Computed values

At the r2SCAN+rVV10 level, the reaction pyrrole → C4H4N* + H* (by C-H scission) on clean Cu(111) (0.88 nm² cell) (remark: not checked against measurements) shows an energy change from isolated reactants to adsorbed products, surface annealed of -0.45 eV.
According to r2SCAN+rVV10, the reaction Si-Si + NH3 → Si-NH2 + H-Si of one molecule with one Si-Si bond in hydrogenated amorphous silicon-carbon alloy (a-SiC:H) with 42 at.% H (model composition Si₄₀C₄₄H₆₀) (at one 2.33 Å bond picked as typical, with the attacked Si bonded to 1 H, 1 C and 2 Si, and the leaving Si to 3 C and 1 Si at angles of 99°, 103° and 114° to the bond) (remark: barely checked against measurements; the glass is a bond-switching model; other bonds change too; probably about 0.2 eV too low, to judge by coupled cluster on molecules) has a ΔE‡ relative to the molecule's lowest minimum beside the bond of 1.70 eV.
According to PBEsol on HSE06 geometries, the (Mg_Hf + v_O) complex in baddeleyite-type HfO₂ (charge -1, spin 1/2, on the O site with 3 Hf at a mean 2.08 Å, about C1 symmetry) has an integrated spin density summed over all Hf sites of 0.60 electrons, an integrated spin density summed over all Mg sites of 0.07 electrons and an integrated spin density summed over all O sites of 0.33 electrons.
At the r2SCAN with HSE06 band edges level, a Na_B center in cubic BAs [F4̄3m] (with the pure elements as reservoirs) (remark: not converged with the cell's size; not checked against measurements) shows an energy of defect formation with the Fermi level at the gap centre of 4.67 eV and a lowest-formation-energy charge state at midgap of 0.00 e.
At the ωB97X-D3(BJ) level, gaseous AsH2(SMe) (name: (methanethiolato)arsine) shows a q_Hirshfeld(As) of 0.11 e, a partial charge (Hirshfeld) per terminal H on the central As of -0.02 e and a Hirshfeld charge on the methanethiolato ligand of -0.08 e.
According to ωB97M-V//ωB97X-D3(BJ), the gas-phase dissociation AlH2(iPr)⁺ → AlH2⁺ + iPr (remark: not checked against measurements) has a 0 K dissociation energy of 1.67 eV.
At the HSE06 on r2SCAN geometries level, an In atom (bonded to 5 O; to 6 O without the defect; 3.82 Å from the defect) at an O vacancy (charge +2; the missing O was bonded to 2 In, 1 Ga and 1 Zn; nearest metals Zn at 2.0 Å, In at 2.3 Å, In at 2.4 Å, Ga at 2.5 Å and Ga at 2.7 Å) in non-crystalline In–Ga–Zn oxide with [In]:[Ga]:[Zn] = 4:2:3 (remark: such values missed their lab check, which had only other elements; a learned potential made the glass) shows a ¹¹⁵In NMR quadrupolar coupling parameter C_Q of 280 MHz.
At the HSE06-D3(BJ)//r2SCAN+rVV10 level, the reaction Al(hfac)3* → Al vacancy + Al(hfac)3(g) at a top Al atom (originally bonded to 4 F and 2 O) on amorphous AlOF (in a rebuilt form of the surface, 1.39 nm² cell) (remark: not checked against measurements; a state may be metastable; crowded by its periodic images; one site of one small amorphous model) shows an etch product desorption energy of 2.16 eV.